Computed values

r2SCAN+rVV10 predicts that an Ir substitutional on Cu in tetragonal spinel Cu2GeO4 (1 out of 8) (remark: doubtful: it includes the strain energy of another functional's geometry) has a ΔE_sub of 2.54 eV.
DFT (r2SCAN) predicts that a Hf substitutional on Cu in B2 CuPd (#221) (1 out of 16) has a ΔE_sub of -3.19 eV.
r2SCAN+SOC gives a Bi substitutional on P (next to 3 Nb and 3 Ti) in C2Nb3P2Ti (#156) (1 out of 8) (remark: doubtful: it includes the strain energy of another functional's geometry) a ΔE_sub of 3.50 eV.
DFT (PBEsol) predicts that a Ge substitutional on As in AsBa2BiCd (#36) (1 out of 6) has a ΔE_sub of 1.50 eV.
r2SCAN+SOC gives a P substitutional on C (next to 4 Si) in C2Ge3Si11 (#1) (1 out of 4) (remark: doubtful: it includes the strain energy of another functional's geometry) a ΔE_sub of -1.39 eV.
r2SCAN+D3(BJ) gives an As substitutional on Te (site 2 of 3) in Sb4Se3Te3 (#8) (1 out of 9) a ΔE_sub of 0.68 eV.
hybrid DFT (HSE06) predicts that a Ti substitutional on Ta (next to 4 As and 2 P) in AsNb3P5Ta3 (#1) (1 out of 12) has a ΔE_sub of -0.41 eV.
hybrid DFT (HSE06) gives a Zr substitutional on Hf (site 1 of 2) in CHf2Se (#160) (1 out of 14) (remark: doubtful: it includes the strain energy of another functional's geometry) a ΔE_sub of -0.24 eV.